Computed values

Boltzmann equation in r2SCAN+rVV10 gives CdHgMgRb₂Te₄ (space group #23) (temperature: 300) an average lattice thermal conductivity at 300 K (r2SCAN+rVV10) of 0.35 W/(m·K), a lattice thermal conductivity along the least conductive direction at 300 K (BTE, r2SCAN) of 0.30 W/(m·K), a ratio of maximum to minimum directional lattice thermal conductivity at 300 K from the Boltzmann transport equation with the r2SCAN functional of 1.28, an average phonon broadening relative to mode frequency at 300 K from the BTE with the r2SCAN functional of 5.58 % and a proportion of κL due to wave-like phonon tunnelling at 300 K (Boltzmann equation, r2SCAN) of 29.75 %. Boltzmann equation in r2SCAN+rVV10 gives Sn₂₁Au₂₁Pt₄Sc₂₅Sb₄ (space group #160) (temperature: 300) an average lattice thermal conductivity at 300 K (r2SCAN+rVV10) of 8.4 W/(m·K), a lattice thermal conductivity along the least conductive direction at 300 K (BTE, r2SCAN) of 8.04 W/(m·K), a ratio of maximum to minimum directional lattice thermal conductivity at 300 K from the Boltzmann transport equation with the r2SCAN functional of 1.14 and an average phonon broadening relative to mode frequency at 300 K from the BTE with the r2SCAN functional of 0.63 %. Boltzmann equation in r2SCAN+rVV10 gives PdAl2Te4 (space group I4/m) (temperature: 300) (remark: relaxed again to a volume 9% larger than its try's) an average lattice thermal conductivity at 300 K (r2SCAN+rVV10) of 6.1 W/(m·K), a lattice thermal conductivity along the least conductive direction at 300 K (BTE, r2SCAN) of 5.85 W/(m·K), a ratio of maximum to minimum directional lattice thermal conductivity at 300 K from the Boltzmann transport equation with the r2SCAN functional of 1.12, an average phonon broadening relative to mode frequency at 300 K from the BTE with the r2SCAN functional of 1.02 % and a proportion of κL due to wave-like phonon tunnelling at 300 K (Boltzmann equation, r2SCAN) of 0.63 %. Boltzmann equation in r2SCAN+rVV10 predicts that ordered In₀.₂₅Ga₀.₇₅As (space group #121) (temperature: 300) has an average lattice thermal conductivity at 300 K (r2SCAN+rVV10) of 22.1 W/(m·K), a lattice thermal conductivity along the least conductive direction at 300 K (BTE, r2SCAN) of 21.01 W/(m·K), a ratio of maximum to minimum directional lattice thermal conductivity at 300 K from the Boltzmann transport equation with the r2SCAN functional of 1.07, an average phonon broadening relative to mode frequency at 300 K from the BTE with the r2SCAN functional of 0.65 % and a proportion of κL due to wave-like phonon tunnelling at 300 K (Boltzmann equation, r2SCAN) of 0.69 %. Boltzmann equation in r2SCAN+rVV10 predicts that W2TeS3 (space group R3m) (temperature: 300) has an average lattice thermal conductivity at 300 K (r2SCAN+rVV10) of 28.38 W/(m·K), a lattice thermal conductivity along the least conductive direction at 300 K (BTE, r2SCAN) of 2.31 W/(m·K), a ratio of maximum to minimum directional lattice thermal conductivity at 300 K from the Boltzmann transport equation with the r2SCAN functional of 17.89, an average phonon broadening relative to mode frequency at 300 K from the BTE with the r2SCAN functional of 0.19 % and a proportion of κL due to wave-like phonon tunnelling at 300 K (Boltzmann equation, r2SCAN) of 0.32 %. Boltzmann equation in r2SCAN+rVV10 predicts that PbBiTeI3 (space group P-4m2) (temperature: 300) has an average lattice thermal conductivity at 300 K (r2SCAN+rVV10) of 0.49 W/(m·K), a lattice thermal conductivity along the least conductive direction at 300 K (BTE, r2SCAN) of 0.47 W/(m·K), a ratio of maximum to minimum directional lattice thermal conductivity at 300 K from the Boltzmann transport equation with the r2SCAN functional of 1.07, an average phonon broadening relative to mode frequency at 300 K from the BTE with the r2SCAN functional of 3.30 % and a proportion of κL due to wave-like phonon tunnelling at 300 K (Boltzmann equation, r2SCAN) of 16.00 %. Boltzmann equation in r2SCAN+rVV10 predicts that NaAcO2 (space group P21/c) (temperature: 300) has an average lattice thermal conductivity at 300 K (r2SCAN+rVV10) of 1.97 W/(m·K), a lattice thermal conductivity along the least conductive direction at 300 K (BTE, r2SCAN) of 1.61 W/(m·K), a ratio of maximum to minimum directional lattice thermal conductivity at 300 K from the Boltzmann transport equation with the r2SCAN functional of 1.46, an average phonon broadening relative to mode frequency at 300 K from the BTE with the r2SCAN functional of 3.90 % and a proportion of κL due to wave-like phonon tunnelling at 300 K (Boltzmann equation, r2SCAN) of 19.00 %. Boltzmann equation in r2SCAN+rVV10 gives BeSiSb₂ (space group #122) (temperature: 300) an average lattice thermal conductivity at 300 K (r2SCAN+rVV10) of 80.3 W/(m·K), a lattice thermal conductivity along the least conductive direction at 300 K (BTE, r2SCAN) of 76.85 W/(m·K), a ratio of maximum to minimum directional lattice thermal conductivity at 300 K from the Boltzmann transport equation with the r2SCAN functional of 1.07, an average phonon broadening relative to mode frequency at 300 K from the BTE with the r2SCAN functional of 0.15 % and a proportion of κL due to wave-like phonon tunnelling at 300 K (Boltzmann equation, r2SCAN) of 0.15 %. Boltzmann equation in r2SCAN+rVV10 gives Ga₂TeS₄ (space group #87) (temperature: 300) an average lattice thermal conductivity at 300 K (r2SCAN+rVV10) of 6.5 W/(m·K), a lattice thermal conductivity along the least conductive direction at 300 K (BTE, r2SCAN) of 5.61 W/(m·K), a ratio of maximum to minimum directional lattice thermal conductivity at 300 K from the Boltzmann transport equation with the r2SCAN functional of 1.46, an average phonon broadening relative to mode frequency at 300 K from the BTE with the r2SCAN functional of 1.70 % and a proportion of κL due to wave-like phonon tunnelling at 300 K (Boltzmann equation, r2SCAN) of 1.85 %. Boltzmann equation in r2SCAN+rVV10 predicts that InTlCs₄Sb₄ (space group #62) (temperature: 300) has an average lattice thermal conductivity at 300 K (r2SCAN+rVV10) of 0.27 W/(m·K), a lattice thermal conductivity along the least conductive direction at 300 K (BTE, r2SCAN) of 0.23 W/(m·K), a ratio of maximum to minimum directional lattice thermal conductivity at 300 K from the Boltzmann transport equation with the r2SCAN functional of 1.27, an average phonon broadening relative to mode frequency at 300 K from the BTE with the r2SCAN functional of 3.73 % and a proportion of κL due to wave-like phonon tunnelling at 300 K (Boltzmann equation, r2SCAN) of 33.06 %. Boltzmann equation in r2SCAN+rVV10 gives Al₃LiSb₂Te₂ (space group #115) (temperature: 300) an average lattice thermal conductivity at 300 K (r2SCAN+rVV10) of 13.8 W/(m·K), a lattice thermal conductivity along the least conductive direction at 300 K (BTE, r2SCAN) of 5.65 W/(m·K), a ratio of maximum to minimum directional lattice thermal conductivity at 300 K from the Boltzmann transport equation with the r2SCAN functional of 3.17, an average phonon broadening relative to mode frequency at 300 K from the BTE with the r2SCAN functional of 0.44 % and a proportion of κL due to wave-like phonon tunnelling at 300 K (Boltzmann equation, r2SCAN) of 0.39 %. Boltzmann equation in r2SCAN+rVV10 predicts that InAl3As4 (space group R3m) (temperature: 300) has an average lattice thermal conductivity at 300 K (r2SCAN+rVV10) of 26.5 W/(m·K), a lattice thermal conductivity along the least conductive direction at 300 K (BTE, r2SCAN) of 14.09 W/(m·K), a ratio of maximum to minimum directional lattice thermal conductivity at 300 K from the Boltzmann transport equation with the r2SCAN functional of 2.32, an average phonon broadening relative to mode frequency at 300 K from the BTE with the r2SCAN functional of 0.44 % and a proportion of κL due to wave-like phonon tunnelling at 300 K (Boltzmann equation, r2SCAN) of 0.59 %.